DFT results

| Crystal | Space group | Method | Result |
|---|---|---|---|
| InGa5Se5S | Cm | HSE06+D3(BJ) | theoretical direct gap E$_g$,dir 1.752 eV; harmonic mean of the directional hole effective masses 0.290 m₀; VRH shear modulus G 23.18 GPa; Hill Young's modulus E$_H$ 57.54 GPa; Voigt-Reuss-Hill Poisson ratio ν$_{VRH}$ 0.241 |
| Al$_2$SSe$_2$ | Cm | HSE | theoretical direct gap E$_g$,dir 2.304 eV |
| Cd$_5$ZnTe$_6$ | P3m1 | GW (G₀W₀@r²SCAN) | theoretical direct gap E$_g$,dir 1.662 eV |
| MgHgSe2 | C2/m | GGA-PBEsol | theoretical direct gap E$_g$,dir 1.111 eV |